Simulation summary

| crystal | symmetry | system | method | remark | density of states within about 0.4 eV of the Fermi level [states/eV per atom] |
|---|---|---|---|---|---|
| titanium ditelluride | #166 | neutral vacancy on the titanium sublattice, calculated in a cell of 36 atoms | rVV10 | doubtful: it relaxed to a cell whose proportions differ from the given one's by over 8% | 0.552 |
| YZrHCl | #160 | - | r2SCAN | - | 0.850 |
| Mg9In2Al | #123 | - | optB86b-vdW | - | 0.405 |
| LaNi2Al3 | #191 | strontium substituting for lanthanum, on 1 of 9 sublattice sites | r2SCAN+SOC | - | 0.627 |
| NbNiSn | F-43m | - | LDA | - | 1.183 |
| Mo3ReS4Se4 | #25 | neutral hydrogen interstitial, calculated in a cell of 24 atoms | BEEF-vdW | - | 0.439 |
| TaWMo2 | #123 | neutral tungsten antisite on the molybdenum site, calculated in a cell of 32 atoms | PBEsol | - | 0.469 |
| Mg2CoSn | #194 | indium substituting for tin, on 1 of 8 sublattice sites | r2SCAN | - | 0.663 |
| CaY8 | #139 | neutral carbon interstitial, calculated in a cell of 27 atoms | WC | - | 1.621 |
| Zr2AgS4 | #141 | - | HSE06 | - | 0.340 |
| Ca2Ni4CuGe3 | #115 | neutral nickel antisite on the germanium site (4-fold site), calculated in a cell of 30 atoms | rMS-RPBEl | - | 0.639 |
| Ta2NiAl3 | #166 | silicon substituting for aluminum, on 1 of 12 sublattice sites | r2SCAN | - | 0.449 |